Calculated properties

## Co3Al (space group P4/mmm)
r²SCAN with spin-orbit coupling in second variation results
orbital moment m_L of the most magnetic atom calculated with r²SCAN: 0.065 μ_B

## tetragonal Ta2Ge (space group #139)
DFT-r2SCAN results
mass density: 14.16 g/cm3
atomization energy per atom: 6.78 eV atom⁻¹
DOS at E_F: 0.392 per eV per atom

## rhombohedral Fe2W2O9 (space group #167)
r²SCAN+U results
mean atomic volume: 10.9 A^3/atom

## Al2ZrS5 (space group P21/m)
r²SCAN+rVV10 results
formation energy from the elements: -1.39 eV atom⁻¹

## Ti3GaB8 (space group P6/mmm)
DFT-r2SCAN results
bulk modulus: 240 GPa

## tetragonal Sr3TaO5 (space group #127)
DFT-r2SCAN results
remark: the magnetic order is undecided
largest site-resolved magnetic moment: 0.28 μ_B
saturation magnetization: 0.00 T
abs((N_↑ − N_↓)/(N_↑ + N_↓)) at E_F: 0.00 %
magnetic energy difference ΔE = E_other − E_FM (lowest-energy other order): -1 meV per magnetic atom

## V3As2O9 (space group P21)
r²SCAN+U results
mean atomic volume: 12.7 A^3/atom

## rhombohedral KMoO2 (space group #166)
r²SCAN+U results
mass density: 5.03 g/cm3
ΔE vs. competing phases: 5 meV per atom

## LuSc3O6 (space group Pcca)
DFT-r2SCAN results
mean atomic volume: 12.4 A^3/atom

## orthorhombic MgSiAs2 (magnesium silicon arsenide) (space group #33)
G0W0@r²SCAN (with r²SCAN's spin-orbit coupling added) results
theoretical lowest direct G₀W₀ quasiparticle gap including SOC: 2.62 eV
lowest direct bandgap relative to the fundamental bandgap (one-shot GW with spin-orbit interaction): 0.25 eV

## monoclinic NiZrWN4 (space group #13)
DFT-r2SCAN results
formation energy from the elements: -0.54 eV atom⁻¹

## Co5Al4 (space group I4/mmm)
DFT-r2SCAN results
minimum optical phonon frequency at q = 0: 118 1/cm
highest Γ-point phonon frequency without LO–TO splitting: 397 1/cm